Computed values

| Formula | Space group | System | Method | Calculated band gap [eV] |
|---|---|---|---|---|
| Ti₃VC₂N₂ | No. 8 | - | r²SCAN | 0.00 |
| Pd8Cu | I4/mmm | (110) surface, 5.8 Å film | HSE06 | 0.00 |